Calculated properties

formula & space group & case & theory & volume per atom [Å³/atom] \\
\hline
GeSi$_3$C$_3$Sn & Pm, #6 & -1.6% biaxial strain in the (010) plane & LDA & 13.3 \\
Sn$_4$Ge$_3$C & P$\bar{4}$3m, #215 & +1.2% uniaxial strain along [111] & CHGNet 0.3.0 (machine-learned potential) & 25.6 \\